Computed values

Co1 Cr1 Nb1 (Imma, no. 74), at 6 GPa / DFT-r2SCAN / largest Cr–ligand distance in the first coordination shell 2.385 Å / dilatation ΔV/V -2.289 %
CrAu5 (Cmmm) / DFT-r2SCAN / largest Cr–ligand distance in the first coordination shell 2.896 Å